Calculated properties

DFT (r2SCAN) predicts that Sb on the P site (site 2 of 3) in rhombohedral Ga4NP3 [R3m, #160] (1 in 12) has a lattice constant a of 3.737 Å, a lattice constant c of 36.66 Å, a mean distance from the doped site to its 4 nearest neighbours of 2.513 Å and a change in volume per atom of 2.689 %. DFT (r2SCAN) predicts that As on the Ga site in MAX-phase Nb2GaC (1 in 8) has a lattice constant a of 3.165 Å, a lattice constant c of 13.32 Å, a mean distance from the doped site to its 12 nearest neighbours of 2.963 Å and a change in volume per atom of -0.094 %. DFT (r2SCAN) predicts that tetragonal BaSr15 [P4/mmm, #123] has a lattice constant a of 6.157 Å and a lattice constant c of 24.21 Å. DFT (PBEsol) gives orthorhombic RuCo4Ni3 [Pmm2, #25] a lattice constant a of 2.489 Å, a lattice constant b of 3.497 Å, a lattice constant c of 9.884 Å, a density of 9.898 g/cm³, a mean distance to the nearest neighbour of 2.435 Å and a shortest distance between two atoms of 2.407 Å. DFT (PBEsol) gives Cd on the In site in tetragonal Pu2Pt2In [P4/mbm, #127] (1 in 6) (remark: not the ground state) a lattice constant a of 7.558 Å, a lattice constant c of 3.770 Å, a mean distance from the doped site to its 4 nearest neighbours of 2.952 Å and a change in volume per atom of -0.011 %. HSE06+D3 gives trigonal Li2PdI6 [P-31m, #162] a lattice constant a of 7.041 Å, a lattice constant c of 7.033 Å, a density of 4.849 g/cm³, a mean distance to the nearest neighbour of 2.729 Å and a mean spacing of the layers of 7.033 Å. DFT (r2SCAN) gives Ga on the Ge site in monoclinic Li2ZnGeS4 [Pc, #7] (1 in 4) a lattice constant a of 6.273 Å, a lattice constant b of 6.503 Å, a lattice constant c of 10.04 Å, a mean distance from the doped site to its 4 nearest neighbours of 2.272 Å and a change in volume per atom of -0.090 %. DFT (r2SCAN) gives Cu on the Fe site in hexagonal FeCo5 [P-62m, #189] (1 in 6) a lattice constant a of 4.288 Å, a lattice constant c of 4.072 Å, a mean distance from the doped site to its 12 nearest neighbours of 2.468 Å and a change in volume per atom of 0.141 %.